Relaxed structures from a DFT study of an ordered monolayer of the phosphonic acid C6H6F9O3P (R-PO(OH)2 → RPO3H* + ½ H2, R = 1H,1H,2H,2H-perfluorohexyl) on bare RuAl(110)

They can include metastable forms, forms that only their symmetry keeps from distorting, and reference structures, such as a clean host or a free molecule. Many lattices were held, and may come from another functional. Learned potentials proposed many of the starting structures, and made any amorphous part.

A slab (20 Al, 12 C, 18 F, 10 H, 6 O, 2 P and 20 Ru atoms), relaxed in rev-vdW-DF2 with the first 20 atoms held:
88
Lattice="-8.9303 8.4196 0 -2.9768 -4.2098 0 0 0 36" pbc="T T F"
Ru -2.977 -2.105 1
Al -4.465 0 1
Al -1.488 0 1
Ru -8.93 2.105 1
Ru -5.954 2.105 1
Ru -2.977 2.105 1
Al -10.419 4.21 1
Al -7.442 4.21 1
Al -4.465 4.21 1
Ru -8.93 6.315 1
Al -4.465 -2.105 3.105
Al -1.488 -2.105 3.105
Ru -5.954 0 3.105
Ru -2.977 0 3.105
Ru 0 0 3.105
Al -7.442 2.105 3.105
Al -4.465 2.105 3.105
Ru -8.93 4.21 3.105
Ru -5.954 4.21 3.105
Al -7.442 6.315 3.105
Al -1.496 -0.023 5.144
Al -4.488 -0.007 5.176
Ru -8.918 2.101 5.206
Ru -5.94 2.121 5.203
Ru -2.977 2.088 5.231
Al -10.387 4.202 5.215
Al -4.47 4.212 5.206
Ru -8.933 6.315 5.218
Ru -2.992 -2.123 5.274
Al -7.432 4.216 5.253
Ru -2.979 0.045 7.21
Ru -0.071 0 7.214
Ru -5.951 0.003 7.28
Al -7.41 2.101 7.262
Al -7.445 6.348 7.271
Al -4.489 2.124 7.358
Ru -8.905 4.183 7.393
Ru -5.943 4.237 7.443
Al -10.38 6.271 7.377
Al -4.505 -2.049 7.48
O -3.979 -2.799 9.173
O -1.73 -1.618 9.172
O -8.805 4.27 9.629
O -6.199 4.406 9.602
P -2.772 -2.351 10.041
H -7.993 1.785 10.245
P -7.467 3.972 10.344
H -10.161 4.544 10.298
H -3.577 -0.283 10.704
O -7.433 2.428 10.752
O -11.047 4.833 10.752
C -3.346 -1.194 11.286
H -2.414 2.242 11.429
H -7.36 5.945 11.545
H -2.491 -0.967 11.942
C -7.381 4.896 11.891
F -5.463 0.573 12.005
C -4.578 -1.629 12.093
H -6.398 4.689 12.341
H -9.476 4.463 12.434
H -4.335 -2.441 12.797
F -9.113 6.994 12.821
C -5.079 -0.427 12.877
C -8.512 4.696 12.91
F -4.35 3.046 13.047
H -8.279 3.883 13.612
F -4.053 0.082 13.651
C -8.715 5.983 13.687
C -6.284 -0.714 13.822
F -7.258 1.466 13.813
F -10.967 5.495 14.198
F -7.533 6.409 14.262
C -6.799 0.496 14.666
F -2.942 2.5 14.686
F -1.528 -0.258 14.812
C -9.79 5.869 14.806
F -6.068 3.904 15.015
F -5.774 1.003 15.41
C -1.139 -1.267 15.649
C -4.986 4.4 15.666
F -9.403 4.872 15.659
F -3.435 -1.76 16.196
F -8.32 1.346 16.27
F -8.924 7.526 16.291
F -4.602 3.519 16.61
C -2.25 -1.407 16.742
F -2.397 -0.209 17.351
F -1.904 -2.326 17.669

A slab (20 Al, 12 C, 18 F, 10 H, 6 O, 2 P and 20 Ru atoms), relaxed in rev-vdW-DF2 with the first 20 atoms held:
88
Lattice="-8.9303 8.4196 0 -2.9768 -4.2098 0 0 0 36" pbc="T T F"
Ru -2.977 -2.105 1
Al -4.465 0 1
Al -1.488 0 1
Ru -8.93 2.105 1
Ru -5.954 2.105 1
Ru -2.977 2.105 1
Al -10.419 4.21 1
Al -7.442 4.21 1
Al -4.465 4.21 1
Ru -8.93 6.315 1
Al -4.465 -2.105 3.105
Al -1.488 -2.105 3.105
Ru -5.954 0 3.105
Ru -2.977 0 3.105
Ru 0 0 3.105
Al -7.442 2.105 3.105
Al -4.465 2.105 3.105
Ru -8.93 4.21 3.105
Ru -5.954 4.21 3.105
Al -7.442 6.315 3.105
Al -4.436 0.041 5.114
Ru -2.997 -2.102 5.246
Al -1.484 -0.003 5.187
Ru -8.929 2.116 5.211
Ru -5.954 2.107 5.22
Al -10.408 4.211 5.201
Al -4.514 4.223 5.185
Ru -8.941 6.304 5.209
Ru -2.948 2.146 5.292
Al -7.45 4.214 5.253
Ru -5.893 -0.063 7.148
Ru -3.053 -0.098 7.213
Al -7.425 2.086 7.334
Al -7.434 6.328 7.288
Ru -8.92 8.402 7.265
Al -4.511 2.137 7.384
Ru -8.936 4.221 7.422
Ru -5.947 4.233 7.364
Al -10.413 6.317 7.365
Al -4.456 -2.226 7.636
O -4.287 1.434 9.125
O -4.814 -2.092 9.519
O -8.659 4.295 9.607
O -7.355 2.057 9.718
O -6.036 4.168 9.75
H -8.156 1.462 9.862
P -3.209 1.845 10.152
P -7.426 3.619 10.165
H -4.554 3.524 10.479
H -2.98 -0.406 10.671
O -3.735 3.135 10.919
C -3.076 0.485 11.318
H -4.04 0.398 11.847
H -0.95 0.728 11.751
H -6.228 1.803 11.931
C -7.556 3.546 11.967
F -1.615 -1.793 12.234
H -8.569 3.157 12.173
C -1.898 0.576 12.293
H -7.523 4.571 12.371
C -6.472 2.652 12.593
H -5.547 3.216 12.773
H -2.022 1.409 13.003
C -1.789 -0.715 13.085
F -8.372 7.683 13.365
F -8.06 1.263 13.676
F -2.96 -0.951 13.784
F -5.745 0.015 13.792
C -6.939 2.055 13.901
C -0.605 -0.716 14.1
F -9.54 5.343 14.442
F -4.661 1.801 14.542
C -5.864 1.143 14.571
F -0.653 0.455 14.806
F -7.309 3.035 14.793
C -9.49 6.529 15.126
F -7.11 6.244 15.307
F -5.272 -1.532 15.945
F -1.641 -1.804 15.951
C -6.146 0.716 16.045
C -8.222 6.475 16.038
F -7.418 0.223 16.129
C -5.178 -0.368 16.624
F -3.899 0.067 16.575
F -11.042 3.42 16.722
F -6.039 1.815 16.846
F -8.372 5.462 16.921
F -5.512 -0.598 17.913

A slab (20 Al, 12 C, 18 F, 10 H, 6 O, 2 P and 20 Ru atoms), relaxed in rev-vdW-DF2 with the first 20 atoms held:
88
Lattice="-8.9303 8.4196 0 -2.9768 -4.2098 0 0 0 36" pbc="T T F"
Ru -2.977 -2.105 1
Al -4.465 0 1
Al -1.488 0 1
Ru -8.93 2.105 1
Ru -5.954 2.105 1
Ru -2.977 2.105 1
Al -10.419 4.21 1
Al -7.442 4.21 1
Al -4.465 4.21 1
Ru -8.93 6.315 1
Al -4.465 -2.105 3.105
Al -1.488 -2.105 3.105
Ru -5.954 0 3.105
Ru -2.977 0 3.105
Ru 0 0 3.105
Al -7.442 2.105 3.105
Al -4.465 2.105 3.105
Ru -8.93 4.21 3.105
Ru -5.954 4.21 3.105
Al -7.442 6.315 3.105
Al -4.455 0.007 5.114
Ru -2.991 -2.102 5.232
Al -1.468 -0.005 5.164
Ru -8.935 2.108 5.206
Ru -5.926 2.115 5.228
Al -10.414 4.202 5.207
Al -4.495 4.224 5.195
Ru -8.945 6.293 5.204
Ru -2.971 2.115 5.309
Al -7.45 4.206 5.251
Ru -5.866 0.041 7.171
Ru -2.997 -0.01 7.185
Ru -0.023 -0.027 7.271
Al -7.426 2.093 7.282
Al -10.421 6.293 7.34
Al -7.466 6.312 7.284
Ru -8.957 4.189 7.425
Ru -5.964 4.244 7.382
Al -4.415 -2.142 7.535
Al -4.47 2.184 7.558
O -4.606 -1.812 9.386
O -4.17 1.999 9.423
O -8.788 4.109 9.596
O -6.173 4.282 9.615
H -8.155 1.505 9.984
O -7.314 2.05 10.079
P -2.906 2.3 10.24
P -7.461 3.671 10.193
H -6.237 0.244 10.592
H -2.668 0.073 10.826
O -6.051 -0.58 11.107
C -2.714 0.988 11.445
H -3.533 -2.967 11.733
H -3.634 0.93 12.046
H -5.767 2.573 12.037
C -7.458 3.966 11.976
H -7.585 5.045 12.16
F -1.082 -1.239 12.324
C -1.472 1.111 12.335
H -8.353 3.464 12.379
C -6.166 3.422 12.616
H -5.38 4.188 12.647
H -4.536 -2.242 13.021
C -1.309 -0.155 13.157
F -10.874 4.127 13.46
F -2.472 -0.433 13.851
F -4.957 1.045 13.993
F -7.412 1.958 14.008
C -6.407 2.915 14.021
C -0.137 -0.085 14.183
F -4.058 3.031 14.411
F -9.034 5.985 14.591
C -5.152 2.239 14.652
F -3.207 -3.108 14.859
F -6.822 3.93 14.855
C -9.001 7.189 15.241
F -9.588 2.776 15.431
F -1.153 -1.14 16.065
C -5.221 1.959 16.186
C -7.732 7.19 16.155
F -4.377 -0.296 16.274
F -2.906 1.344 16.312
F -6.445 1.443 16.5
C -4.14 0.959 16.715
F -5.051 3.137 16.85
F -10.596 4.152 16.819
F -7.852 6.189 17.055
F -4.173 0.953 18.065

A slab (20 Al, 12 C, 18 F, 10 H, 6 O, 2 P and 20 Ru atoms), relaxed in rev-vdW-DF2 with the first 20 atoms held:
88
Lattice="-8.9303 8.4196 0 -2.9768 -4.2098 0 0 0 36" pbc="T T F"
Ru -2.977 -2.105 1
Al -4.465 0 1
Al -1.488 0 1
Ru -8.93 2.105 1
Ru -5.954 2.105 1
Ru -2.977 2.105 1
Al -10.419 4.21 1
Al -7.442 4.21 1
Al -4.465 4.21 1
Ru -8.93 6.315 1
Al -4.465 -2.105 3.105
Al -1.488 -2.105 3.105
Ru -5.954 0 3.105
Ru -2.977 0 3.105
Ru 0 0 3.105
Al -7.442 2.105 3.105
Al -4.465 2.105 3.105
Ru -8.93 4.21 3.105
Ru -5.954 4.21 3.105
Al -7.442 6.315 3.105
Al -4.454 0.007 5.116
Ru -2.99 -2.103 5.232
Al -1.469 -0.005 5.165
Ru -8.936 2.107 5.205
Ru -5.926 2.114 5.227
Al -10.413 4.201 5.206
Al -4.495 4.222 5.196
Ru -8.944 6.294 5.205
Ru -2.97 2.115 5.307
Al -7.451 4.205 5.251
Ru -5.866 0.046 7.172
Ru -2.992 -0.007 7.187
Ru -0.021 -0.024 7.271
Al -7.427 2.093 7.278
Al -10.421 6.296 7.341
Al -7.467 6.313 7.285
Ru -8.956 4.189 7.425
Ru -5.966 4.245 7.383
Al -4.415 -2.137 7.535
Al -4.471 2.183 7.552
O -4.613 -1.801 9.388
O -4.173 1.998 9.418
O -8.783 4.115 9.597
O -6.168 4.278 9.613
H -8.156 1.508 9.986
O -7.315 2.05 10.088
P -2.912 2.294 10.24
P -7.457 3.672 10.195
H -6.263 0.232 10.615
H -2.661 0.063 10.8
O -6.065 -0.595 11.12
C -2.722 0.969 11.432
H -3.549 -2.972 11.763
H -3.652 0.894 12.015
H -5.772 2.565 12.021
C -7.447 3.98 11.975
H -7.532 5.065 12.148
F -1.107 -1.267 12.3
C -1.497 1.085 12.345
H -8.364 3.518 12.377
C -6.18 3.391 12.628
H -5.386 4.145 12.72
H -4.581 -2.282 13.045
C -1.338 -0.195 13.148
F -10.904 4.08 13.465
F -2.504 -0.483 13.832
F -5.062 0.927 13.905
F -7.498 1.891 13.909
C -6.472 2.822 13.998
C -0.172 -0.141 14.181
F -4.136 2.864 14.472
C -5.253 2.083 14.629
F -9.075 5.922 14.555
F -3.248 -3.175 14.874
F -6.89 3.803 14.87
C -9.039 7.117 15.222
F -9.631 2.657 15.406
F -1.19 -1.221 16.048
F -4.474 -0.521 16.105
C -5.379 1.711 16.14
C -7.768 7.099 16.133
F -3.06 1.146 16.375
F -6.606 1.159 16.37
C -4.305 0.699 16.658
F -10.605 4.063 16.788
F -5.257 2.85 16.88
F -7.903 6.107 17.041
F -4.429 0.581 17.998

A slab (20 Al, 12 C, 18 F, 10 H, 6 O, 2 P and 20 Ru atoms), relaxed in rev-vdW-DF2 with the first 20 atoms held:
88
Lattice="-8.9303 8.4196 0 -2.9768 -4.2098 0 0 0 36" pbc="T T F"
Ru -2.977 -2.105 1
Al -4.465 0 1
Al -1.488 0 1
Ru -8.93 2.105 1
Ru -5.954 2.105 1
Ru -2.977 2.105 1
Al -10.419 4.21 1
Al -7.442 4.21 1
Al -4.465 4.21 1
Ru -8.93 6.315 1
Al -4.465 -2.105 3.105
Al -1.488 -2.105 3.105
Ru -5.954 0 3.105
Ru -2.977 0 3.105
Ru 0 0 3.105
Al -7.442 2.105 3.105
Al -4.465 2.105 3.105
Ru -8.93 4.21 3.105
Ru -5.954 4.21 3.105
Al -7.442 6.315 3.105
Al -1.505 -0.006 5.143
Al -4.484 0.003 5.186
Ru -8.939 2.109 5.227
Ru -5.949 2.106 5.207
Ru -2.969 2.094 5.239
Al -10.382 4.225 5.177
Al -7.437 4.208 5.226
Al -4.475 4.2 5.2
Ru -8.913 6.33 5.229
Ru -2.994 -2.109 5.268
Ru -2.956 0.031 7.229
Ru -0.015 -0.023 7.168
Ru -5.961 0.012 7.289
Al -7.442 2.087 7.283
Ru -5.961 4.14 7.342
Ru -8.945 4.216 7.327
Al -4.473 2.101 7.353
Al -10.395 6.292 7.375
Al -7.396 6.324 7.421
Al -4.501 -2.078 7.495
O -1.904 -1.397 9.087
O -6.697 5.566 9.105
O -4.219 -2.437 9.358
O -8.942 4.446 9.646
H -6.374 3.003 10.006
P -2.918 -2.036 10.073
P -7.552 4.825 10.174
H -10.294 4.837 10.298
H -3.479 0.111 10.723
O -6.746 3.572 10.729
O -11.162 5.146 10.767
H -8.104 6.864 11.143
C -3.301 -0.803 11.319
H -5.375 -1.451 11.55
C -7.658 5.948 11.572
H -2.404 -0.634 11.933
H -6.621 6.191 11.861
F -5.265 1.131 12.018
C -4.531 -1.125 12.178
H -9.467 5.092 12.469
C -8.478 5.468 12.775
H -4.317 -1.917 12.914
C -4.955 0.128 12.922
F -9.312 7.683 13.033
F -4.243 3.657 13.069
H -7.961 4.668 13.325
F -3.912 0.595 13.698
F -7.159 2.106 13.662
C -8.711 6.635 13.718
C -6.195 -0.072 13.844
F -10.49 2.91 14.201
F -1.916 -2.521 14.407
C -6.716 1.198 14.589
F -5.87 -1.018 14.78
F -5.993 4.646 14.946
C -9.631 6.286 14.925
F -1.431 0.111 15.313
F -5.697 1.753 15.305
C -7.898 0.965 15.586
F -9.078 5.221 15.583
C -0.956 -0.995 15.962
F -8.258 2.16 16.108
F -3.213 -1.558 16.582
F -7.542 0.144 16.593
F -8.704 7.738 16.568
C -1.982 -1.332 17.093
F -10.521 6.003 17.796
F -2.053 -0.273 17.931

A slab (12 Al, 6 C, 9 F, 5 H, 3 O, 1 P and 12 Ru atoms), relaxed in rev-vdW-DF2 with the first 12 atoms held:
48
Lattice="-5.9535 4.2098 0 -2.9768 -4.2098 0 0 0 36" pbc="T T F"
Ru -2.977 -2.105 1
Al -7.442 0 1
Al -4.465 0 1
Al -1.488 0 1
Ru -5.954 2.105 1
Ru -2.977 2.105 1
Al -4.465 -2.105 3.105
Al -1.488 -2.105 3.105
Ru -5.954 0 3.105
Ru -2.977 0 3.105
Ru 0 0 3.105
Al -4.465 2.105 3.105
Al -7.459 0.003 5.15
Ru -2.99 -2.101 5.228
Al -4.457 0.004 5.15
Al -1.479 -0.002 5.162
Ru -5.943 2.099 5.227
Ru -5.95 -2.1 5.314
Ru -8.92 -0.001 7.241
Ru -5.971 0.004 7.193
Ru -2.969 -0.026 7.216
Al -7.439 2.107 7.348
Al -4.424 -2.11 7.577
Al -4.509 2.086 7.551
O -4.293 2.089 9.449
O -4.668 -2.191 9.481
P -5.975 -2.031 10.26
H -5.808 0.324 10.399
C -5.952 -0.468 11.156
H -8.105 -0.197 11.26
O -3.12 1.014 11.355
H -2.262 0.652 11.652
H -5.063 -0.46 11.806
C -7.245 -0.26 11.947
F -7.065 2.13 11.98
H -4.448 3.108 12.635
F -3.598 -2.957 12.69
C -7.209 1.006 12.778
C -2.564 -3.029 13.607
F -6.141 1.003 13.654
F -2.647 -0.653 13.782
F -8.691 0.06 14.369
C -2.703 -1.792 14.542
F -5.118 -1.783 14.553
F -1.679 -1.782 15.439
C -4.036 -1.722 15.365
F -4.063 -0.545 16.029
F -4.106 -2.728 16.261

A slab (12 Al, 6 C, 9 F, 5 H, 3 O, 1 P and 12 Ru atoms), relaxed in rev-vdW-DF2 with the first 12 atoms held:
48
Lattice="-5.9535 4.2098 0 -2.9768 -4.2098 0 0 0 36" pbc="T T F"
Ru -2.977 -2.105 1
Al -7.442 0 1
Al -4.465 0 1
Al -1.488 0 1
Ru -5.954 2.105 1
Ru -2.977 2.105 1
Al -4.465 -2.105 3.105
Al -1.488 -2.105 3.105
Ru -5.954 0 3.105
Ru -2.977 0 3.105
Ru 0 0 3.105
Al -4.465 2.105 3.105
Ru -5.943 -2.111 5.222
Ru -2.994 -2.11 5.225
Al -7.459 -0.002 5.214
Al -4.464 0.004 5.171
Ru -5.943 2.108 5.191
Al -1.481 -0.01 5.258
Al -7.419 2.124 7.229
Ru -3.103 -0.023 7.315
Ru -5.919 0.064 7.255
Al -4.435 2.154 7.301
Al -4.537 -2.234 7.357
Ru -5.918 4.168 7.449
O -3.961 -1.498 9.038
O -3.009 -3.812 9.619
P -3.29 -2.401 10.127
H -1.424 -1.14 10.089
O -2.032 -1.623 10.708
H -2.299 1.116 11.111
H -5.23 -0.507 11.259
C -4.422 -2.522 11.515
C -4.894 -1.174 12.07
H -3.951 -3.144 12.292
F -4.155 2.267 12.311
H -4.09 -0.665 12.623
F -6.86 0.814 12.676
C -6.069 -1.39 13.007
C -6.564 -0.075 13.678
F -5.907 3.601 13.863
F -2.762 1.924 14.005
F -2.597 -2.105 14.368
F -5.526 0.43 14.417
C -7.814 -0.178 14.606
C -2.302 -3.053 15.293
F -4.594 3.131 15.598
F -3.414 -3.296 16.022
F -7.295 1.633 16.109

A slab (12 Al, 6 C, 9 F, 5 H, 3 O, 1 P and 12 Ru atoms), relaxed in rev-vdW-DF2 with the first 12 atoms held:
48
Lattice="-5.9535 4.2098 0 -2.9768 -4.2098 0 0 0 36" pbc="T T F"
Ru -2.977 -2.105 1
Al -7.442 0 1
Al -4.465 0 1
Al -1.488 0 1
Ru -5.954 2.105 1
Ru -2.977 2.105 1
Al -4.465 -2.105 3.105
Al -1.488 -2.105 3.105
Ru -5.954 0 3.105
Ru -2.977 0 3.105
Ru 0 0 3.105
Al -4.465 2.105 3.105
Ru -5.942 -2.11 5.216
Al -7.457 0 5.18
Al -4.46 0.005 5.153
Al -1.481 -0.002 5.245
Ru -5.958 2.108 5.208
Ru -2.98 -2.103 5.263
Ru -5.933 0.013 7.196
Ru -3.096 0.005 7.302
Al -4.456 2.125 7.298
Al -4.53 -2.223 7.397
Ru -8.849 -0.026 7.358
Al -7.38 2.144 7.362
O -4.012 -1.295 9.071
O -2.034 -2.848 9.193
H -1.504 -0.166 9.357
P -2.807 -1.746 9.951
O -1.85 -0.518 10.261
H -4.205 -2.952 11.41
H -4.429 -0.212 11.455
C -3.443 -2.175 11.573
H -2.639 -2.61 12.184
C -4.043 -0.908 12.218
F -6.238 -1.812 12.41
H -3.281 -0.368 12.798
F -6.099 0.941 12.85
C -5.205 -1.235 13.131
C -5.764 0.041 13.836
F -8.069 -0.55 13.999
F -4.839 -2.149 14.098
F -1.801 -2.05 14.63
F -4.751 0.576 14.587
C -7.009 -0.131 14.759
C -7.474 1.163 15.508
F -6.743 -1.07 15.71
F -2.644 -3.334 16.201
F -6.532 1.599 16.369

A slab (12 Al, 6 C, 9 F, 5 H, 3 O, 1 P and 12 Ru atoms), relaxed in rev-vdW-DF2 with the first 12 atoms held:
48
Lattice="-5.9535 4.2098 0 -2.9768 -4.2098 0 0 0 36" pbc="T T F"
Ru -2.977 -2.105 1
Al -7.442 0 1
Al -4.465 0 1
Al -1.488 0 1
Ru -5.954 2.105 1
Ru -2.977 2.105 1
Al -4.465 -2.105 3.105
Al -1.488 -2.105 3.105
Ru -5.954 0 3.105
Ru -2.977 0 3.105
Ru 0 0 3.105
Al -4.465 2.105 3.105
Al -7.448 -0.007 5.138
Ru -2.964 -2.118 5.231
Al -4.443 -0.007 5.15
Al -1.503 -0.004 5.166
Ru -2.987 2.109 5.226
Ru -5.957 2.1 5.322
Ru -2.967 -4.172 7.207
Ru -5.948 -0.009 7.179
Ru -2.985 0.002 7.251
Al -4.468 -2.101 7.355
Al -1.519 -2.074 7.594
Al -4.425 2.117 7.56
O -7.207 2.058 9.471
O -4.642 2.134 9.451
H -6.11 -0.428 9.988
P -5.912 1.753 10.246
O -5.89 0.225 10.7
H -3.499 -3.827 11.012
H -1.864 -0.598 11.652
C -0.809 -0.324 11.81
C -5.88 2.629 11.818
H -4.828 2.882 12.024
F -4.411 -1.708 12.388
H -6.22 1.935 12.597
C -0.683 0.389 13.143
F -2.965 1.052 13.085
F -2.392 -3.27 13.268
C -4.685 -2.663 13.335
F -5.541 0.153 14.009
F -0.841 -0.496 14.185
C -4.706 -1.983 14.742
F -7.007 -1.303 14.767
C -5.748 -0.832 14.914
F -3.471 -1.458 14.996
F -2.025 1.295 15.694
F -5.621 -0.309 16.151

A slab (28 Al, 12 C, 18 F, 10 H, 6 O, 2 P and 28 Ru atoms), relaxed in rev-vdW-DF2 with the first 28 atoms held:
104
Lattice="-8.9303 4.2098 0 -2.9768 -8.4196 0 0 0 36" pbc="T T F"
Ru -5.954 -6.315 1
Ru -2.977 -6.315 1
Al -10.419 -4.21 1
Al -7.442 -4.21 1
Al -4.465 -4.21 1
Al -1.488 -4.21 1
Ru -8.93 -2.105 1
Ru -5.954 -2.105 1
Ru -2.977 -2.105 1
Al -7.442 0 1
Al -4.465 0 1
Al -1.488 0 1
Ru -8.93 2.105 1
Ru -5.954 2.105 1
Al -4.465 -6.315 3.105
Ru -8.93 -4.21 3.105
Ru -5.954 -4.21 3.105
Ru -2.977 -4.21 3.105
Al -10.419 -2.105 3.105
Al -7.442 -2.105 3.105
Al -4.465 -2.105 3.105
Al -1.488 -2.105 3.105
Ru -8.93 0 3.105
Ru -5.954 0 3.105
Ru -2.977 0 3.105
Ru 0 0 3.105
Al -7.442 2.105 3.105
Al -4.465 2.105 3.105
Ru -5.968 -6.324 5.215
Ru -2.986 -6.301 5.192
Al -10.424 -4.209 5.19
Al -7.447 -4.203 5.217
Al -4.474 -4.215 5.206
Ru -8.926 -2.103 5.206
Ru -5.954 -2.106 5.196
Ru -2.956 -2.104 5.223
Al -10.4 -0.005 5.223
Al -7.434 -0.009 5.237
Al -4.483 -0.008 5.163
Al -1.467 0.002 5.173
Ru -8.932 2.092 5.236
Ru -5.954 2.107 5.271
Ru -2.978 0.003 7.211
Ru -3.006 -8.378 7.275
Al -4.479 -6.287 7.325
Ru -2.969 -4.264 7.303
Ru -5.96 -4.19 7.321
Ru -8.992 -4.15 7.314
Al -4.458 -2.154 7.274
Al -10.437 -2.095 7.277
Al -7.42 -2.101 7.319
Ru -5.832 -0.051 7.308
Al -7.42 -6.248 7.396
Al -1.492 -2.086 7.413
Ru -8.917 -0.048 7.37
Al -7.485 2.078 7.367
O -2.238 -2.753 9.107
O -4.898 1.376 9.116
O -6.989 2.788 9.148
O -9.058 0.095 9.601
H -2.876 -5.319 9.687
P -6.059 1.885 10.013
P -1.512 -3.687 10.117
F -5.732 -4.747 10.217
H -7.736 0.408 10.198
H -8.09 -3.823 10.337
O -2.437 -4.919 10.494
O -6.864 0.723 10.664
H -8.888 2.861 10.805
F -4.51 -2.687 11.017
F -6.581 -1.916 11.077
H -1.602 -0.738 11.08
C -7.806 -4.289 11.299
C -6.296 -4.262 11.385
C -8.39 -5.698 11.47
C -0.817 -1.392 11.495
C -5.72 -2.825 11.634
F -10.783 -3.595 11.706
C -1.323 -2.829 11.683
H -4.676 2.026 11.903
H -8.199 -3.638 12.091
H -2.288 -2.848 12.209
H -6.252 2.746 12.18
H -9.533 0.797 12.275
F -5.82 -5.08 12.394
F -3.726 -6.942 12.529
F -4.461 -0.386 12.582
C -11.656 -3.628 12.77
C -0.379 -0.844 12.838
F -9.511 -1.509 12.988
C -5.528 -2.465 13.144
C -5.349 -0.942 13.448
F -6.522 -0.285 13.362
F -8.363 2.522 13.407
F -4.414 -3.103 13.606
F -1.441 -0.794 13.716
F -6.615 -2.892 13.861
F -2.427 -5.033 13.976
C -10.862 -3.184 14.042
C -10.346 -1.712 14.042
F -9.744 -3.969 14.168
F -4.868 -0.795 14.702
F -2.718 -7.56 15.142
F -9.651 -1.493 15.18

A slab (28 Al, 12 C, 18 F, 10 H, 6 O, 2 P and 28 Ru atoms), relaxed in rev-vdW-DF2 with the first 28 atoms held:
104
Lattice="-8.9303 4.2098 0 -2.9768 -8.4196 0 0 0 36" pbc="T T F"
Ru -5.954 -6.315 1
Ru -2.977 -6.315 1
Al -10.419 -4.21 1
Al -7.442 -4.21 1
Al -4.465 -4.21 1
Al -1.488 -4.21 1
Ru -8.93 -2.105 1
Ru -5.954 -2.105 1
Ru -2.977 -2.105 1
Al -7.442 0 1
Al -4.465 0 1
Al -1.488 0 1
Ru -8.93 2.105 1
Ru -5.954 2.105 1
Al -4.465 -6.315 3.105
Ru -8.93 -4.21 3.105
Ru -5.954 -4.21 3.105
Ru -2.977 -4.21 3.105
Al -10.419 -2.105 3.105
Al -7.442 -2.105 3.105
Al -4.465 -2.105 3.105
Al -1.488 -2.105 3.105
Ru -8.93 0 3.105
Ru -5.954 0 3.105
Ru -2.977 0 3.105
Ru 0 0 3.105
Al -7.442 2.105 3.105
Al -4.465 2.105 3.105
Ru -5.978 -6.334 5.24
Ru -2.973 -6.318 5.246
Al -10.421 -4.221 5.207
Al -7.442 -4.211 5.185
Al -4.458 -4.214 5.201
Al -1.497 -4.202 5.197
Ru -8.933 -2.097 5.201
Ru -5.967 -2.097 5.196
Ru -2.98 -2.099 5.195
Al -7.434 0.01 5.202
Al -4.482 -0.012 5.225
Al -1.482 0.002 5.207
Ru -8.923 2.11 5.198
Ru -5.927 2.089 5.237
Al -4.497 -6.322 7.337
Ru -8.914 -4.185 7.281
Ru -5.963 -4.193 7.275
Ru -2.945 -4.184 7.335
Al -4.466 -2.163 7.293
Al -10.375 -2.121 7.345
Al -7.46 -2.098 7.326
Al -1.479 -2.11 7.292
Ru -2.991 -0.069 7.285
Ru -8.915 0.047 7.252
Al -7.412 2.112 7.32
Ru -8.934 4.169 7.334
Ru -5.95 -0.049 7.378
Al -7.437 -6.284 7.514
O -1.983 -5.467 9.067
O -3.9 -7.099 9.34
O -7.379 -6.309 9.464
O -5.67 -0.154 9.532
O -3.115 -0.09 9.659
H -2.274 0.464 9.752
P -4.507 0.681 10.019
P -2.852 -6.245 10.078
H -10.091 -3.632 10.385
H -4.12 -4.568 10.674
O -3.562 -5.257 11.107
C -10.63 -2.974 11.094
F -0.691 -1.023 11.053
F -4.998 -2.425 11.216
F -7.499 2.596 11.348
H -9.895 -2.227 11.437
C -4.549 0.749 11.826
F -8.879 0.342 11.942
C -8.567 3.234 11.945
F -6.642 -4.294 12.129
F -6.614 -1.142 12.064
H -5.511 1.208 12.101
H -3.755 1.449 12.133
C -11.179 -3.756 12.297
C -5.365 -1.663 12.314
H -3.348 -1.006 12.338
F -1.944 -3.027 12.411
C -4.33 -0.574 12.58
H -3.127 -7.475 12.744
C -9.61 0.995 12.888
H -10.405 -3.807 13.079
C -8.979 2.392 13.188
C -6.683 -3.712 13.364
F -7.899 -3.103 13.512
C -5.551 -2.642 13.514
F -4.368 -3.3 13.737
H -4.337 -0.354 13.659
F -10.431 -1.048 13.788
F -0.971 -1.094 13.909
F -7.868 2.22 13.975
F -5.593 -5.715 14.14
C -9.718 0.056 14.133
F -7.771 -5.574 14.37
C -6.613 -4.867 14.418
F -5.842 -1.901 14.632
F -8.5 -0.343 14.553
F -1.426 -3.536 15.151
F -6.455 -4.387 15.667
